First-principles data

one-shot HSE06 on r2SCAN+rVV10 orbitals and geometries gives a polar o-phase (Pca21) Hf0.5Zr0.5O2 (111) film with 5 layers of metal ions and vacuum on both sides (polar along c, Hf and Zr ordered in alternate layers, after adsorption of 1 NH3 on each face of the 45 Å² cell) (remark: not checked against measurements) an energy of the crystal that it was cut from relative to the bulk monoclinic (P21/c) phase of 66.1 meV per cation. r2SCAN on r2SCAN+rVV10 geometries predicts that a slab model of the tetragonal HfO2 (110) surface (P42/nmc, free-standing, 6 cation layers) (indexing cell: 3.6 × 3.6 × 5.2 Å, surface substitution: O → 2 F, count on each face: 1 per 26 Å² cell) (remark: not checked against measurements) has an energy of the crystal that it was cut from relative to the bulk monoclinic (P21/c) phase of 147.5 meV per cation. r2SCAN on r2SCAN+rVV10 geometries predicts that a freestanding ZrO2 thin film with (111) surfaces and 5 cation layers derived from the cubic P-43m structure (NH substituted for O on both faces, 2 per face per 45 Å² cell) (remark: not checked against measurements) has an energy of the crystal that it was cut from relative to the bulk monoclinic (P21/c) phase of 112.2 meV per cation.